Relaxed structures from a DFT study of Zr on B's site at the coherent twin boundary on (111) in BP (F-43m); a rotation twin

They can include metastable forms, forms that only their symmetry keeps from distorting, and reference structures, such as a clean host or a free molecule. Many lattices were held, and may come from another functional. Learned potentials proposed many of the starting structures, and made any amorphous part.

A periodic cell with the fault and a point defect at one site (167 B, 168 P and 1 Zr atoms, charge +1), relaxed in r2SCAN:
336
Lattice="9.6139 -5.5506 0 0 11.1011 0 0 0 36.678" pbc="T T T"
P 8.006 -2.775 1.926
P 3.199 0.001 1.925
P 6.404 0.001 1.925
P 9.608 0.001 1.925
P 1.597 2.776 1.925
P 4.801 2.776 1.925
P 8.006 2.776 1.925
P 3.199 5.551 1.925
P 6.404 5.551 1.926
P 9.609 5.551 1.926
P 1.597 8.327 1.925
P 4.802 8.326 1.924
B 9.608 -3.699 2.577
B 4.801 -0.925 2.575
B 8.005 -0.924 2.576
B 3.198 1.851 2.576
B 6.403 1.852 2.575
B 9.608 1.852 2.576
B 1.596 4.627 2.575
B 4.801 4.627 2.576
B 8.005 4.627 2.577
B 3.199 7.402 2.575
B 6.403 7.402 2.577
B 1.596 10.177 2.577
P 9.604 -3.697 4.535
P 4.797 -0.923 4.533
P 8 -0.922 4.534
P 3.194 1.853 4.534
P 6.398 1.854 4.533
P 9.604 1.854 4.534
P 1.591 4.63 4.533
P 4.796 4.63 4.534
P 8.001 4.629 4.535
P 3.195 7.405 4.533
P 6.399 7.404 4.536
P 1.592 10.179 4.535
B 6.397 -1.846 5.187
B 9.602 -1.846 5.185
B 1.591 0.929 5.187
B 4.796 0.927 5.184
B 7.999 0.929 5.183
B 3.192 3.705 5.183
B 6.397 3.704 5.186
B 9.603 3.704 5.187
B 1.593 6.481 5.184
B 4.795 6.48 5.187
B 8.001 6.479 5.187
B 3.194 9.254 5.186
P 6.392 -1.844 7.145
P 9.598 -1.841 7.142
P 1.588 0.931 7.144
P 4.791 0.927 7.14
P 7.994 0.933 7.138
P 3.187 3.707 7.138
P 6.391 3.705 7.142
P 9.599 3.706 7.144
P 1.59 6.484 7.14
P 4.79 6.483 7.145
P 7.996 6.482 7.144
P 3.19 9.257 7.144
B 7.994 -2.767 7.795
B 3.189 0.005 7.798
B 6.393 0.007 7.799
B 9.599 0.016 7.786
B 1.586 2.783 7.794
B 4.783 2.776 7.786
B 7.995 2.781 7.794
B 3.189 5.557 7.799
B 6.391 5.558 7.795
B 9.598 5.557 7.799
B 1.588 8.333 7.798
B 4.789 8.333 7.804
P 7.989 -2.76 9.777
P 3.186 0.005 9.781
P 6.389 0.009 9.784
P 9.595 0.028 9.761
P 1.581 2.79 9.775
P 4.771 2.773 9.761
P 7.986 2.782 9.775
P 3.185 5.559 9.784
P 6.383 5.558 9.776
P 9.597 5.558 9.782
P 1.586 8.335 9.781
P 4.783 8.336 9.79
B 6.386 -1.84 10.446
B 9.593 -1.811 10.4
B 1.587 0.936 10.436
B 4.784 0.93 10.442
B 7.99 0.936 10.44
B 3.182 3.708 10.44
B 6.362 3.694 10.4
B 9.594 3.704 10.436
B 1.584 6.489 10.443
B 4.785 6.486 10.446
B 7.99 6.485 10.432
B 3.179 9.262 10.454
P 9.594 -1.793 12.333
P 6.348 3.684 12.333
P 6.384 -1.837 12.406
P 1.591 0.936 12.392
P 4.783 0.925 12.405
P 7.99 0.937 12.401
P 3.182 3.709 12.401
P 9.596 3.7 12.392
P 1.587 6.492 12.405
P 4.781 6.487 12.406
P 7.988 6.487 12.387
P 3.167 9.27 12.42
B 9.608 -3.634 12.937
B 7.948 4.593 12.936
B 6.392 7.408 13.048
B 4.776 -0.921 13.074
B 7.989 -0.911 13.053
B 6.382 1.847 13.058
B 3.189 1.86 13.066
B 9.595 1.855 13.066
B 1.589 4.645 13.058
B 4.782 4.633 13.053
B 3.183 7.42 13.074
B 1.557 10.199 13.091
P 0.107 2.249 14.817
P 7.718 4.329 14.816
P 4.771 -0.932 15.042
P 7.986 -0.887 15.026
P 6.363 1.788 15.036
P 9.611 1.843 15.034
P 3.207 1.854 15.034
P 4.76 4.626 15.026
P 1.631 4.693 15.037
P 3.192 7.432 15.042
P 6.405 7.401 15.006
P 1.501 10.233 15.078
B 8.016 -2.714 15.667
B 3.163 0.005 15.71
B 6.366 -0.027 15.699
B 7.966 2.65 15.704
B 4.801 2.771 15.699
B 1.686 2.874 15.704
B 6.357 5.513 15.667
B -0.001 5.554 15.7
B 3.205 5.599 15.698
B 4.799 8.329 15.703
B 1.576 8.356 15.71
Zr 8.895 5.963 15.999
P 4.822 -2.785 17.666
P 8.053 -2.775 17.674
P 3.231 -0.009 17.68
P 6.424 -0.017 17.668
P 1.626 2.779 17.678
P 4.819 2.759 17.668
P 8.019 2.751 17.678
P 0.019 5.547 17.668
P 3.226 5.545 17.667
P 6.429 5.513 17.674
P 1.622 8.305 17.68
P 0.134 11.022 18.12
B 6.423 -1.869 18.325
B 4.83 0.91 18.336
B 8.028 0.904 18.334
B 0.032 3.7 18.334
B 3.23 3.695 18.334
B 6.424 3.672 18.334
B 1.626 6.46 18.336
B 4.83 6.472 18.325
B 3.221 9.24 18.334
B 8.037 -4.641 18.4
B 1.71 0.957 18.432
B 0.025 9.139 18.432
P 8.024 -4.634 20.342
P 6.433 -1.867 20.297
P 4.834 0.914 20.304
P 8.032 0.905 20.305
P 0.024 3.69 20.303
P 3.232 3.691 20.304
P 6.429 3.683 20.303
P 1.625 6.456 20.305
P 4.833 6.463 20.297
P 3.228 9.236 20.299
P 1.671 0.939 20.37
P 0.021 9.183 20.37
B 6.424 -3.71 20.97
B 1.631 -0.943 20.969
B 4.83 -0.939 20.95
B 8.032 -0.942 20.953
B 0.031 1.844 20.967
B 6.434 1.834 20.957
B 3.258 1.854 20.997
B 1.628 4.61 20.956
B 4.831 4.615 20.953
B 8.031 4.6 20.967
B 0.022 7.351 20.997
B 3.227 7.386 20.95
P 6.425 -3.711 22.928
P 1.626 -0.94 22.927
P 4.829 -0.938 22.916
P 8.031 -0.94 22.919
P 0.021 1.841 22.927
P 3.241 1.846 22.943
P 6.431 1.838 22.921
P 1.624 4.611 22.921
P 4.829 4.615 22.919
P 8.03 4.611 22.927
P 0.021 7.37 22.942
P 3.226 7.387 22.916
B 4.824 -2.786 23.573
B 8.03 -2.787 23.574
B 0.021 -0.013 23.571
B 3.229 -0.012 23.574
B 6.429 -0.013 23.569
B 1.627 2.764 23.576
B 4.837 2.769 23.583
B 8.032 2.758 23.576
B 0.02 5.527 23.583
B 3.225 5.538 23.569
B 6.428 5.539 23.574
B 1.624 8.309 23.574
P 4.823 -2.785 25.531
P 8.028 -2.785 25.533
P 0.018 -0.011 25.531
P 3.224 -0.011 25.532
P 6.427 -0.011 25.53
P 1.62 2.765 25.534
P 4.83 2.768 25.538
P 8.029 2.764 25.534
P 0.017 5.533 25.537
P 3.222 5.54 25.53
P 6.426 5.54 25.533
P 1.621 8.313 25.532
B 8.028 -4.636 26.182
B 3.222 -1.861 26.184
B 6.425 -1.86 26.182
B 1.62 0.914 26.181
B 4.825 0.916 26.183
B 8.028 0.913 26.183
B 0.017 3.687 26.188
B 3.223 3.691 26.183
B 6.429 3.691 26.188
B 1.619 6.463 26.183
B 4.823 6.466 26.182
B 0.018 9.24 26.182
P 8.024 -4.634 28.165
P 3.218 -1.859 28.166
P 6.422 -1.858 28.165
P 1.616 0.917 28.165
P 4.821 0.917 28.166
P 8.024 0.916 28.166
P 0.013 3.691 28.168
P 3.218 3.692 28.166
P 6.423 3.693 28.168
P 1.616 6.467 28.166
P 4.82 6.467 28.165
P 0.014 9.242 28.165
B 4.82 -2.783 28.821
B 8.024 -2.784 28.821
B 0.013 -0.008 28.82
B 3.217 -0.008 28.82
B 6.422 -0.008 28.821
B 1.615 2.767 28.821
B 4.82 2.768 28.821
B 8.025 2.767 28.821
B 0.013 5.542 28.821
B 3.217 5.543 28.821
B 6.422 5.543 28.821
B 1.615 8.317 28.82
P 8.02 -2.782 30.777
P 3.214 -0.006 30.777
P 6.418 -0.006 30.777
P 1.611 2.769 30.777
P 4.816 2.769 30.777
P 8.021 2.769 30.777
P 0.009 5.544 30.777
P 3.214 5.544 30.777
P 6.418 5.545 30.778
P 1.611 8.319 30.777
P 4.816 8.319 30.777
P 0.009 11.095 30.776
B 4.815 -0.931 31.427
B 8.02 -0.931 31.427
B 0.008 1.844 31.427
B 3.213 1.844 31.427
B 6.418 1.844 31.427
B 1.611 4.619 31.427
B 4.815 4.619 31.427
B 8.02 4.62 31.427
B 0.008 7.395 31.427
B 3.213 7.395 31.427
B 6.417 7.395 31.427
B 1.611 10.17 31.426
P 4.811 -0.929 33.385
P 8.016 -0.929 33.385
P 0.004 1.846 33.385
P 3.209 1.846 33.386
P 6.413 1.846 33.385
P 1.607 4.621 33.385
P 4.811 4.621 33.386
P 8.016 4.621 33.385
P 0.004 7.397 33.385
P 3.209 7.397 33.385
P 6.413 7.397 33.386
P 1.607 10.172 33.385
B 6.413 -1.854 34.036
B 1.606 0.921 34.036
B 4.81 0.921 34.036
B 8.015 0.921 34.036
B 0.004 3.697 34.036
B 3.208 3.697 34.036
B 6.413 3.697 34.036
B 1.606 6.472 34.036
B 4.811 6.472 34.036
B 8.015 6.472 34.036
B 0.004 9.247 34.036
B 3.208 9.247 34.035
P 6.409 -1.852 35.994
P 1.602 0.923 35.994
P 4.806 0.923 35.994
P 8.011 0.923 35.994
P -0.001 3.699 35.994
P 3.204 3.699 35.994
P 6.409 3.699 35.994
P 1.602 6.474 35.994
P 4.806 6.474 35.994
P 8.011 6.474 35.994
P 0 9.249 35.994
P 3.204 9.249 35.994
B 8.01 -2.777 36.645
B 3.203 -0.001 36.645
B 6.408 -0.001 36.645
B 9.612 -0.001 36.645
B 1.601 2.774 36.645
B 4.805 2.774 36.645
B 8.01 2.774 36.645
B 3.203 5.549 36.645
B 6.408 5.549 36.645
B 9.613 5.549 36.645
B 1.601 8.325 36.645
B 4.806 8.325 36.644

A periodic cell with the fault and a point defect at one site (167 B, 168 P and 1 Zr atoms, charge +1), relaxed in r2SCAN:
336
Lattice="9.6139 -5.5506 0 0 11.1011 0 0 0 36.678" pbc="T T T"
P 4.815 -2.772 1.926
P 8.019 -2.772 1.927
P 0.008 0.003 1.927
P 3.212 0.003 1.927
P 6.417 0.003 1.926
P 1.61 2.778 1.927
P 4.814 2.778 1.926
P 8.019 2.778 1.926
P 0.008 5.554 1.926
P 3.213 5.553 1.926
P 6.417 5.553 1.927
P 1.61 8.329 1.927
B 6.418 -3.697 2.578
B 1.611 -0.922 2.578
B 4.816 -0.921 2.578
B 8.021 -0.921 2.577
B 0.009 1.853 2.578
B 3.213 1.854 2.579
B 6.417 1.854 2.577
B 1.611 4.629 2.578
B 4.816 4.628 2.577
B 8.02 4.629 2.578
B 0.009 7.404 2.578
B 3.214 7.405 2.577
P 6.422 -3.695 4.536
P 1.615 -0.92 4.537
P 4.82 -0.919 4.536
P 8.025 -0.919 4.534
P 0.013 1.856 4.537
P 3.217 1.856 4.537
P 6.421 1.857 4.535
P 1.616 4.631 4.536
P 4.82 4.63 4.535
P 8.024 4.631 4.537
P 0.013 7.407 4.536
P 3.218 7.407 4.534
B 8.025 -4.62 5.188
B 3.219 -1.844 5.187
B 6.424 -1.843 5.185
B 1.616 0.931 5.188
B 4.821 0.932 5.189
B 8.023 0.932 5.185
B 0.014 3.707 5.187
B 3.219 3.707 5.189
B 6.422 3.706 5.188
B 1.618 6.482 5.185
B 4.821 6.48 5.185
B 0.013 9.257 5.188
P 8.028 -4.618 7.146
P 3.225 -1.843 7.144
P 6.429 -1.841 7.14
P 1.619 0.933 7.146
P 4.825 0.935 7.147
P 8.026 0.936 7.141
P 0.017 3.711 7.144
P 3.224 3.709 7.147
P 6.426 3.708 7.146
P 1.621 6.486 7.14
P 4.825 6.48 7.141
P 0.016 9.259 7.146
B 4.832 -2.772 7.788
B 8.029 -2.766 7.796
B 0.017 0.008 7.801
B 3.224 0.01 7.797
B 6.427 0.008 7.801
B 1.622 2.785 7.797
B 4.826 2.785 7.805
B 8.027 2.784 7.8
B 0.017 5.569 7.788
B 3.222 5.559 7.801
B 6.426 5.557 7.8
B 1.621 8.334 7.796
P 4.844 -2.776 9.763
P 8.033 -2.759 9.777
P 0.018 0.009 9.784
P 3.232 0.009 9.778
P 6.43 0.011 9.785
P 1.625 2.792 9.778
P 4.832 2.788 9.791
P 8.029 2.786 9.783
P 0.019 5.58 9.763
P 3.226 5.561 9.785
P 6.429 5.558 9.783
P 1.629 8.334 9.776
B 8.028 -4.613 10.438
B 3.252 -1.855 10.402
B 6.432 -1.841 10.442
B 1.624 0.936 10.434
B 4.83 0.937 10.447
B 8.03 0.94 10.444
B 0.021 3.741 10.402
B 3.228 3.712 10.447
B 1.624 6.488 10.441
B 4.83 6.482 10.444
B 0.02 9.256 10.438
B 6.435 3.714 10.456
P 3.266 -1.865 12.335
P 0.019 3.758 12.335
P 8.022 -4.613 12.393
P 6.432 -1.841 12.403
P 1.626 0.937 12.389
P 4.833 0.938 12.408
P 8.026 0.942 12.406
P 3.23 3.714 12.408
P 6.447 3.72 12.422
P 1.623 6.488 12.403
P 4.831 6.477 12.406
P 0.017 9.251 12.393
B 1.665 -0.956 12.938
B 0.006 1.917 12.938
B 3.221 1.858 13.05
B 6.424 -3.69 13.068
B 4.832 -0.916 13.055
B 8.024 -0.904 13.06
B 6.43 1.871 13.075
B 1.624 4.64 13.055
B 4.837 4.631 13.076
B 8.056 4.65 13.093
B 0.018 7.406 13.068
B 3.231 7.399 13.06
P 9.505 -3.302 14.818
P 1.895 9.88 14.818
P 6.406 -3.697 15.036
P 4.853 -0.925 15.028
P 7.982 -0.858 15.038
P 3.208 1.85 15.007
P 6.422 1.882 15.043
P 4.842 4.618 15.044
P 1.627 4.662 15.028
P 3.25 7.339 15.038
P 0.003 7.393 15.036
P 8.113 4.682 15.08
B 7.927 -2.677 15.706
B 3.256 -0.038 15.668
B 6.409 0.048 15.7
B 1.597 2.836 15.668
B 4.814 2.778 15.705
B 8.037 2.806 15.712
B 3.247 5.524 15.7
B 0 5.554 15.701
B 6.45 5.555 15.712
B 1.646 8.201 15.706
B 4.811 8.322 15.701
Zr 0.718 0.413 16
P 7.987 -2.773 17.679
P 3.184 -0.039 17.675
P 6.387 -0.007 17.669
P 9.593 -0.005 17.669
P 1.559 2.774 17.675
P 4.791 2.765 17.668
P 7.991 2.753 17.682
P 3.189 5.532 17.669
P 6.381 5.541 17.682
P 1.593 8.301 17.68
P 4.794 8.308 17.669
P 9.478 5.47 18.12
B 6.382 -1.857 18.335
B 9.581 -1.852 18.336
B 4.783 0.92 18.327
B 7.987 0.909 18.337
B 3.19 3.679 18.327
B 6.391 3.689 18.336
B 1.584 6.453 18.335
B 4.782 6.46 18.337
B 3.188 9.221 18.336
B 1.575 0.908 18.401
B 9.587 3.588 18.433
B 7.902 6.506 18.433
P 6.38 -1.861 20.306
P 9.588 -1.862 20.304
P 1.588 0.915 20.344
P 4.779 0.91 20.299
P 7.987 0.904 20.306
P 3.179 3.681 20.299
P 6.384 3.684 20.301
P 1.579 6.454 20.306
P 4.778 6.462 20.306
P 3.183 9.232 20.304
P 9.59 3.631 20.371
P 7.941 6.488 20.371
B 9.581 -3.708 20.968
B 4.781 -0.937 20.955
B 7.984 -0.942 20.958
B 3.188 1.839 20.971
B 6.385 1.834 20.952
B 9.589 1.799 20.998
B 1.58 4.606 20.955
B 4.782 4.61 20.952
B 7.981 4.606 20.971
B 3.178 7.383 20.958
B 6.354 7.403 20.998
B 1.58 10.149 20.968
P 9.591 -3.712 22.928
P 4.783 -0.938 22.92
P 7.988 -0.941 22.922
P 3.186 1.838 22.929
P 6.386 1.835 22.917
P 9.591 1.818 22.944
P 1.581 4.609 22.92
P 4.783 4.611 22.917
P 7.985 4.609 22.929
P 3.181 7.386 22.922
P 6.371 7.395 22.944
P 1.582 10.159 22.928
B 7.985 -2.788 23.577
B 3.184 -0.013 23.575
B 6.387 -0.014 23.57
B 9.592 -0.025 23.584
B 1.582 2.762 23.575
B 4.788 2.763 23.574
B 7.988 2.756 23.575
B 3.182 5.536 23.57
B 6.382 5.537 23.575
B 9.591 5.536 23.572
B 1.58 8.307 23.577
B 4.775 8.317 23.584
P 7.992 -2.787 25.535
P 3.187 -0.012 25.534
P 6.391 -0.012 25.531
P 9.596 -0.019 25.538
P 1.584 2.764 25.534
P 4.79 2.764 25.533
P 7.992 2.761 25.534
P 3.186 5.538 25.531
P 6.389 5.538 25.534
P 9.595 5.538 25.532
P 1.584 8.313 25.535
P 4.783 8.317 25.538
B 6.39 -1.861 26.185
B 9.596 -1.865 26.189
B 1.585 0.913 26.183
B 4.79 0.914 26.183
B 7.994 0.911 26.184
B 3.188 3.689 26.183
B 6.391 3.688 26.186
B 9.595 3.688 26.183
B 1.585 6.462 26.184
B 4.788 6.465 26.184
B 7.993 6.464 26.183
B 3.184 9.241 26.189
P 6.396 -1.859 28.167
P 9.601 -1.861 28.169
P 1.589 0.916 28.166
P 4.794 0.916 28.166
P 7.998 0.915 28.167
P 3.192 3.691 28.166
P 6.396 3.691 28.167
P 9.601 3.691 28.166
P 1.59 6.466 28.167
P 4.793 6.467 28.167
P 7.998 6.466 28.166
P 3.191 9.243 28.169
B 7.999 -2.784 28.822
B 3.193 -0.008 28.822
B 6.397 -0.009 28.822
B 9.602 -0.009 28.822
B 1.591 2.766 28.822
B 4.795 2.766 28.822
B 7.999 2.766 28.821
B 3.193 5.542 28.822
B 6.397 5.542 28.822
B 9.602 5.542 28.821
B 1.59 8.317 28.822
B 4.795 8.317 28.822
P 8.004 -2.782 30.778
P 3.197 -0.006 30.778
P 6.401 -0.006 30.778
P 9.606 -0.006 30.778
P 1.595 2.769 30.779
P 4.799 2.769 30.778
P 8.004 2.769 30.778
P 3.197 5.544 30.778
P 6.401 5.544 30.778
P 9.606 5.544 30.778
P 1.594 8.32 30.778
P 4.799 8.32 30.778
B 9.607 -3.706 31.428
B 4.8 -0.931 31.428
B 8.005 -0.931 31.428
B 3.198 1.845 31.429
B 6.403 1.845 31.428
B 9.607 1.845 31.428
B 1.596 4.62 31.428
B 4.8 4.62 31.428
B 8.005 4.62 31.428
B 3.198 7.395 31.428
B 6.402 7.395 31.428
B 1.596 10.171 31.428
P 9.611 -3.703 33.387
P 4.804 -0.928 33.387
P 8.009 -0.928 33.387
P 3.202 1.847 33.387
P 6.407 1.847 33.387
P 9.611 1.847 33.387
P 1.6 4.622 33.387
P 4.804 4.622 33.387
P 8.009 4.623 33.386
P 3.202 7.398 33.387
P 6.407 7.398 33.387
P 1.6 10.173 33.387
B 6.408 -1.853 34.037
B 9.612 -1.853 34.037
B 1.601 0.923 34.037
B 4.805 0.922 34.037
B 8.01 0.923 34.037
B 3.203 3.698 34.037
B 6.408 3.698 34.037
B 9.612 3.698 34.037
B 1.601 6.473 34.037
B 4.805 6.473 34.037
B 8.01 6.473 34.037
B 3.203 9.249 34.037
P 8.014 -4.626 35.996
P 3.207 -1.85 35.996
P 6.412 -1.85 35.995
P 1.605 0.925 35.996
P 4.809 0.925 35.995
P 8.014 0.925 35.996
P 0.003 3.7 35.996
P 3.207 3.7 35.995
P 6.412 3.7 35.995
P 1.605 6.476 35.995
P 4.809 6.476 35.996
P 0.002 9.251 35.995
B 4.811 -2.774 36.646
B 8.015 -2.775 36.646
B 0.003 0.001 36.647
B 3.208 0.001 36.646
B 6.413 0.001 36.646
B 1.606 2.776 36.646
B 4.81 2.776 36.646
B 8.015 2.776 36.646
B 0.004 5.551 36.646
B 3.208 5.551 36.646
B 6.413 5.551 36.646
B 1.606 8.327 36.646

A periodic cell with the fault and a point defect at one site (167 B, 168 P and 1 Zr atoms, charge +1), relaxed in r2SCAN:
336
Lattice="9.6139 -5.5506 0 0 11.1011 0 0 0 36.678" pbc="T T T"
P 4.808 -2.776 1.936
P 8.012 -2.776 1.936
P 0.001 -0.001 1.936
P 3.205 -0.001 1.936
P 6.41 -0.001 1.936
P 1.603 2.774 1.936
P 4.807 2.774 1.936
P 8.012 2.774 1.936
P 0.001 5.55 1.936
P 3.205 5.55 1.936
P 6.41 5.55 1.936
P 1.603 8.325 1.936
B 6.41 -3.701 2.59
B 1.603 -0.926 2.59
B 4.808 -0.926 2.59
B 8.012 -0.926 2.59
B 0.001 1.849 2.59
B 3.205 1.849 2.59
B 6.41 1.85 2.59
B 1.603 4.625 2.59
B 4.808 4.624 2.59
B 8.012 4.625 2.59
B 0.001 7.4 2.59
B 3.206 7.4 2.59
P 1.602 -0.926 4.551
P 4.807 -0.927 4.551
P 8.012 -0.926 4.551
P 0 1.849 4.551
P 3.204 1.849 4.551
P 6.409 1.849 4.551
P 1.602 4.625 4.551
P 4.807 4.624 4.551
P 8.012 4.624 4.551
P 0 7.4 4.551
P 3.205 7.4 4.551
P 6.41 7.399 4.552
B 8.012 -4.627 5.206
B 3.204 -1.851 5.206
B 6.41 -1.851 5.205
B 1.602 0.924 5.206
B 4.807 0.923 5.205
B 8.011 0.925 5.205
B 0 3.699 5.206
B 3.204 3.699 5.205
B 6.41 3.699 5.206
B 1.603 6.476 5.205
B 4.807 6.474 5.205
B 0 9.251 5.206
P 6.41 -1.851 7.164
P 1.601 0.924 7.167
P 4.806 0.923 7.165
P 8.011 0.925 7.164
P 0 3.699 7.167
P 3.203 3.699 7.164
P 6.409 3.699 7.167
P 1.602 6.476 7.164
P 4.807 6.474 7.165
P 8.012 6.474 7.167
P 3.204 9.25 7.167
P -0.001 9.25 7.167
B 4.809 -2.778 7.817
B 8.011 -2.778 7.823
B 3.202 0 7.823
B 6.409 -0.001 7.821
B 1.602 2.772 7.823
B 4.804 2.773 7.817
B 8.012 2.775 7.823
B 3.204 5.55 7.821
B -0.001 5.552 7.817
B 6.411 5.55 7.823
B 1.6 8.326 7.823
B 0 11.1 7.826
P 8.013 -2.774 9.81
P 3.205 -0.004 9.81
P 6.408 -0.001 9.805
P 1.6 2.777 9.81
P 4.798 2.77 9.798
P 8.008 2.775 9.81
P 3.204 5.55 9.805
P 6.408 5.547 9.81
P -0.001 5.56 9.798
P 1.605 8.325 9.81
P 4.815 8.32 9.798
P -0.001 11.1 9.814
B 8.016 -4.629 10.475
B 6.411 -1.851 10.467
B 9.613 -1.836 10.455
B 1.597 0.921 10.475
B 4.804 0.923 10.467
B 8.01 0.927 10.467
B 3.202 3.699 10.467
B 6.395 3.692 10.455
B 1.602 6.477 10.467
B 4.808 6.473 10.467
B 3.217 9.242 10.455
B -0.001 9.255 10.475
P 6.412 -1.847 12.424
P 9.613 -1.813 12.402
P 1.623 0.936 12.447
P 4.808 0.919 12.425
P 8.005 0.926 12.425
P 3.2 3.703 12.425
P 6.375 3.681 12.402
P 1.607 6.476 12.424
P 4.805 6.469 12.424
P 7.989 6.487 12.447
P -0.001 9.225 12.448
P 3.237 9.231 12.402
B 4.819 -0.927 13.088
B 8.005 -0.914 13.088
B 6.401 1.839 13.088
B -0.001 1.92 13.073
B 3.218 1.857 13.095
B 1.607 4.636 13.088
B 4.793 4.624 13.088
B 7.949 4.588 13.073
B -0.001 7.383 13.096
B 3.211 7.389 13.088
B 6.394 7.408 13.096
B 1.663 10.139 13.073
Zr 9.613 5.549 14.828
P -0.001 2.317 15.029
P 7.605 4.39 15.029
P 2.007 9.941 15.03
P 6.401 -3.696 15.053
P 4.876 -0.936 15.055
P 7.984 -0.861 15.055
P 6.366 1.793 15.055
P 3.212 1.854 15.053
P 4.737 4.615 15.055
P 1.628 4.69 15.055
P 3.247 7.343 15.055
P 0 7.39 15.053
B 7.934 -2.669 15.734
B 3.335 0.012 15.734
B 6.409 -0.001 15.719
B 7.957 2.654 15.734
B 4.802 2.771 15.715
B 1.679 2.881 15.734
B 3.204 5.549 15.719
B -0.001 5.555 15.715
B 6.278 5.562 15.734
B 1.656 8.204 15.734
B 4.811 8.322 15.715
P 0 11.099 17.556
P 8.003 -2.764 17.684
P 3.22 -0.001 17.683
P 6.409 -0.002 17.682
P 1.61 2.787 17.684
P 4.804 2.772 17.679
P 8.004 2.761 17.684
P 3.204 5.549 17.682
P 6.394 5.549 17.683
P 0 5.552 17.68
P 1.61 8.311 17.683
P 4.809 8.322 17.68
B 6.404 -1.848 18.338
B 1.594 0.919 18.288
B 4.813 0.925 18.338
B 8.01 0.918 18.338
B 0 3.704 18.328
B 3.209 3.703 18.338
B 6.404 3.696 18.328
B 1.603 6.468 18.338
B 4.801 6.475 18.338
B 8.019 6.47 18.288
B 3.209 9.247 18.328
B 0 9.258 18.288
P 6.408 -1.851 20.296
P 1.6 0.922 20.264
P 4.809 0.925 20.296
P 8.012 0.921 20.296
P 0 3.699 20.29
P 3.207 3.699 20.296
P 6.409 3.698 20.29
P 1.602 6.472 20.296
P 4.806 6.475 20.296
P 8.015 6.473 20.264
P 3.205 9.249 20.29
P 0 9.252 20.264
B 4.806 -0.926 20.944
B 8.012 -0.928 20.945
B 0 1.845 20.927
B 3.201 1.846 20.936
B 6.411 1.849 20.944
B 1.603 4.622 20.944
B 4.808 4.624 20.944
B 8.015 4.625 20.927
B 0 7.403 20.935
B 3.204 7.399 20.945
B 6.413 7.397 20.936
B 1.6 10.176 20.927
P 4.807 -0.927 22.905
P 8.013 -0.928 22.905
P 0.001 1.846 22.894
P 3.203 1.847 22.9
P 6.411 1.849 22.905
P 1.603 4.623 22.905
P 4.809 4.623 22.905
P 8.014 4.625 22.895
P 0.001 7.402 22.899
P 3.205 7.4 22.905
P 6.413 7.397 22.9
P 1.601 10.175 22.894
B 0.001 11.099 23.55
B 8.014 -2.779 23.552
B 3.204 -0.003 23.552
B 6.41 -0.002 23.555
B 1.602 2.772 23.552
B 4.806 2.772 23.553
B 8.013 2.775 23.552
B 3.206 5.549 23.555
B 6.412 5.548 23.552
B 0.001 5.55 23.553
B 1.603 8.326 23.552
B 4.809 8.323 23.553
P 4.809 -2.778 25.514
P 8.014 -2.778 25.514
P 3.205 -0.002 25.514
P 6.411 -0.002 25.515
P 1.603 2.772 25.514
P 4.808 2.773 25.514
P 8.013 2.774 25.514
P 0.002 5.549 25.515
P 3.206 5.548 25.515
P 6.412 5.548 25.514
P 1.604 8.325 25.514
P 0.001 11.099 25.512
B 6.412 -1.853 26.168
B 1.603 0.923 26.168
B 4.808 0.923 26.168
B 8.013 0.924 26.167
B 0.001 3.698 26.167
B 3.205 3.698 26.168
B 6.411 3.698 26.167
B 1.604 6.474 26.167
B 4.809 6.473 26.168
B 8.014 6.473 26.168
B 0.001 9.25 26.168
B 3.206 9.249 26.167
P 8.014 -4.628 28.153
P 3.207 -1.852 28.153
P 6.411 -1.852 28.153
P 1.604 0.923 28.153
P 4.808 0.923 28.153
P 8.013 0.924 28.153
P 0.002 3.699 28.153
P 3.206 3.698 28.153
P 6.411 3.698 28.153
P 1.604 6.474 28.153
P 4.809 6.474 28.153
P 0.002 9.249 28.153
B 4.809 -2.777 28.81
B 8.014 -2.777 28.811
B 0.002 -0.002 28.811
B 3.206 -0.002 28.811
B 6.411 -0.002 28.81
B 1.604 2.773 28.811
B 4.809 2.773 28.81
B 8.013 2.774 28.81
B 0.002 5.549 28.81
B 3.207 5.549 28.81
B 6.411 5.549 28.811
B 1.604 8.324 28.81
P 4.809 -2.777 30.77
P 8.014 -2.777 30.77
P 0.002 -0.001 30.77
P 3.206 -0.001 30.77
P 6.411 -0.001 30.77
P 1.604 2.774 30.77
P 4.809 2.774 30.77
P 8.014 2.774 30.77
P 0.002 5.549 30.77
P 3.207 5.549 30.77
P 6.411 5.549 30.77
P 1.604 8.325 30.77
B 6.411 -3.702 31.422
B 1.604 -0.926 31.422
B 4.809 -0.926 31.422
B 8.014 -0.926 31.422
B 0.002 1.849 31.423
B 3.207 1.849 31.422
B 6.411 1.849 31.422
B 1.604 4.624 31.422
B 4.809 4.624 31.422
B 8.014 4.624 31.422
B 0.002 7.4 31.422
B 3.207 7.399 31.422
P 6.411 -3.701 33.384
P 1.604 -0.926 33.384
P 4.809 -0.926 33.384
P 8.013 -0.926 33.384
P 0.002 1.85 33.384
P 3.206 1.849 33.384
P 6.411 1.849 33.384
P 1.604 4.625 33.384
P 4.809 4.624 33.384
P 8.013 4.625 33.384
P 0.002 7.4 33.384
P 3.206 7.4 33.384
B 8.013 -4.626 34.037
B 3.206 -1.851 34.037
B 6.411 -1.851 34.037
B 1.604 0.924 34.038
B 4.809 0.924 34.037
B 8.013 0.924 34.037
B 0.002 3.7 34.037
B 3.206 3.7 34.037
B 6.411 3.7 34.037
B 1.604 6.475 34.037
B 4.809 6.475 34.037
B 0.002 9.25 34.037
P 8.013 -4.626 35.999
P 3.206 -1.851 35.999
P 6.411 -1.851 35.999
P 1.604 0.925 35.999
P 4.808 0.924 35.999
P 8.013 0.924 35.999
P 0.001 3.7 35.999
P 3.206 3.7 35.999
P 6.41 3.7 35.999
P 1.604 6.475 35.999
P 4.808 6.475 35.999
P 0.001 9.25 35.999
B 4.808 -2.776 36.652
B 8.013 -2.776 36.653
B 0.001 -0.001 36.653
B 3.206 -0.001 36.653
B 6.41 -0.001 36.653
B 1.603 2.775 36.653
B 4.808 2.775 36.652
B 8.013 2.775 36.652
B 3.206 5.55 36.653
B 6.411 5.55 36.653
B 0.001 5.55 36.653
B 1.603 8.325 36.652
